Simulation summary

Compound  Space group  Theory  E_form [eV/atom]
CaMoO5Sr  P2_1  r2SCAN  -2.79